Compound & Symmetry & Theory & Remark & Mixing enthalpy with respect to I41/amd LuVO$_{4}$ and I41/amd LaVO$_{4}$ [meV per atom] \\
\hline
lanthanum lutetium vanadium oxide LaLuV$_{2}$O$_{8}$ & I-4m2 & r2SCAN & doubtful: it includes the strain energy of another functional's geometry & 27.79 \\